regular near-interface Si–Si bond in SiO2/Si0.75Ge0.25(001) (Si0.75Ge0.25 pseudomorphic to Si), 1.6 Å into the Si0.75Ge0.25 from interface 1, total charge 0, reaction: Si-Si + H2S → Si-SH + H-Si by r2SCAN (remark: one path at one site in one model; an end point may not be fully relaxed; the products have a lower arrangement; not checked against measurements) -> energy of the final state relative to the neutral site alone and H2S in the gas 1.82 eV